DFT results

crystal; symmetry; system; method; result; measured
tetragonal RuPd2NiGe2; #115; [001] axis strained uniaxially by +0.5%; hybrid DFT (HSE06); calculated energy band gap 0.0 eV; -
tetragonal Nb5In; #123; under biaxial strain of +3.6% in the (001) plane; hybrid DFT (HSE06); volume 19 Å³ per atom; -
tetragonal Ni2B; #140; under biaxial strain of -2% in the (001) plane; PBEsol+DMFT; calculated energy band gap 0.0 eV; unstrained Ni2B (I4/mcm): band gap 0 eV (metallic, no gap)
orthorhombic La2Zn3Ge; #25; -; r2SCAN+SOC; ΔHf -0.6 eV atom⁻¹; -